[HSE06] ordered W₁.₅Mo₁.₅Al (space group Pmm2), In-for-Al substitution (In_Al) (site 1 of 2), 1 out of 8: substitutional energy = 1.9 eV